Calculations on AuOF [R-3] with r2SCAN meta-GGA yield a static dielectric constant of 5.0.
Calculations on ordered Ba₀.₅Sr₀.₅ZnOTe [P3m1] (300 K) with r2SCAN meta-GGA yield a frequency at 50% cumulative lattice thermal conductivity for 100 nm grains of 57 cm⁻¹ and a frequency at 90% cumulative lattice thermal conductivity for 100 nm grains of 114 cm⁻¹.